Simulation summary

Crystal, Space group, System, Method, Result, experimental value
magnesium zinc beryllium sulfide (MgZnBeS₃), No. 8, -, r2SCAN+rVV10, ΔEf -1.3 eV atom⁻¹, -
cobalt nickel copper hydride (Co₂Ni₆Cu₂H₅), No. 166, -, r2SCAN meta-GGA, incompressibility 198 GPa, -
bismuth cobalt oxide (Bi₂CoO₅), No. 12, -, r2SCAN+U+rVV10, theoretical density 9.18 g/cm3; signed distance to the hull of all other phases (positive above) 138 meV atom⁻¹; N(EF) 0.25 per eV per atom, -
Mg3SiPN5, P21, -, r2SCAN+rVV10, cell volume per atom 11 Å³/atom, -
Na3Fe5O12, I41/acd, -, r2SCAN+U, maximum local magnetic moment 3.60 μB; magnetisation μ0M 0.15 T; abs((N_↑ − N_↓)/(N_↑ + N_↓)) at EF 100 %; FM stabilisation energy against the most favourable competing order -102 meV per magnetic atom, -
copper gold selenide (CuAuSe), No. 62, -, r2SCAN+rVV10, theoretical density 9.70 g/cm3; signed distance to the hull of all other phases (positive above) 14 meV atom⁻¹; cohesive energy 3.66 eV atom⁻¹; N(EF) 0.00 per eV per atom, -
zirconium tantalum nitride (ZrTa₂N₂), No. 166, -, DFT (PBEsol), net magnetization 0.0 μ_B/atom, -
scandium hafnium nitride (ScHf₃N₅), No. 166, -, r2SCAN meta-GGA, theoretical density 9.43 g/cm3; signed distance to the hull of all other phases (positive above) 46 meV atom⁻¹; cohesive energy 7.13 eV atom⁻¹, -
actinium sulfide (AcS₂), No. 12, -, GW (G₀W₀@r2SCAN), calculated bandgap 2.1 eV, -
beryllium manganese fluoride (BeMnF₆), No. 5, -, r2SCAN meta-GGA, theoretical density 3.01 g/cm3; signed distance to the hull of all other phases (positive above) -2 meV atom⁻¹; cohesive energy 4.46 eV atom⁻¹, -
FeInZr₂AsO₅, No. 14, -, r2SCAN meta-GGA, incompressibility 134 GPa, -
iron platinum nitride (Fe₃PtN), No. 221, -, r2SCAN meta-GGA, theoretical density 10.99 g/cm3; signed distance to the hull of all other phases (positive above) -8 meV atom⁻¹; cohesive energy 5.11 eV atom⁻¹; N(EF) 0.66 per eV per atom, -
CuSeO₃, No. 2, -, r2SCAN+rVV10, theoretical density 4.87 g/cm3; cohesive energy 3.88 eV atom⁻¹, -
rock-salt CdO, -, -, r2SCAN meta-GGA, calculated smallest valence-to-conduction band separation at the same k-point 1.46 eV, "smallest direct gap 2.29 eV (polycrystal, Burstein-shifted, degenerate n-type, 0.9-1.6e20 electrons per cm3, photocurrent quantum-yield spectra)"
LiInPo₂, No. 122, start: HSE06, G₀W₀@HSE06 with spin-orbit coupling, "G₀W₀ margin of the topological class 0.78 eV; E_inv (G0W0, negative for inverted bands) 0.78 eV", -
Nb-Cu compound NbCu₂, No. 139, -, r2SCAN meta-GGA, cell volume per atom 14 Å³/atom, -